Computed values

* monoclinic C12H16CdN2O8 (space group #12): r2SCAN+D3(BJ)-ATM average electron effective mass 2.30 m_0
* orthorhombic ordered Al0.625Ga0.375N (space group #21), +0.75% uniaxial strain along [100]: DFT (r2SCAN) average electron effective mass 0.35 m_0
* rhombohedral ordered Ba0.5SrCa0.5SnTiO6 (space group #160): DFT (r2SCAN) average electron effective mass 1.40 m_0
* monoclinic ordered Pb3Mg2Se2Te0.5S2.5 (space group #6): DFT-PBEsol (remark: doubtful) average electron effective mass 0.26 m_0
* Au2AlGaSe4 (space group I222): BEEF-vdW (remark: doubtful: it relaxed to a cell whose proportions differ from the given one's by over 8%) average electron effective mass 0.45 m_0
* CuCNO (space group P63mc): DFT (r2SCAN) average electron effective mass 0.64 m_0
* cubic ordered HfRhSb0.75As0.25 (space group #215), on the lattice of Ti4Rh4Sb3As: hybrid DFT (HSE06) (remark: doubtful: two programs disagree under PBEsol) average electron effective mass 0.34 m_0
* NaAlO2 (space group P63/mmc), on the lattice of AgAlO2: PBEsol+D3 average electron effective mass 0.36 m_0
* rhombohedral NaBrF6 (space group #166): DFT (r2SCAN) (remark: doubtful) average electron effective mass 1.78 m_0
* trigonal BaB2O3F2 (space group #157), on the lattice of PbB2O3F2: rev-vdW-DF2 average electron effective mass 1.59 m_0
* Rb2SrSn2S4 (space group C2/m), +2% biaxial strain in the (001) plane, other dimensions held: DFT-PBEsol average electron effective mass 0.41 m_0
* trigonal ordered Hg0.25Zn0.75S (space group #156), +2% biaxial strain in the (0001) plane, other dimensions held: TASK average electron effective mass 0.23 m_0